Calculated properties

Task: estimate the DFT (LDA) result for Al$_{2}$CaSe$_{4}$ (space group Cccm, orthorhombic) (remark: doubtful: it includes the strain energy of another functional's geometry).
Answer: formation energy -1.22 eV per atom

Q: What does DFT (PBEsol) give for Sr2FeO2Cl2 (space group I4/mmm)?
A: The formation energy is -2.22 eV per atom.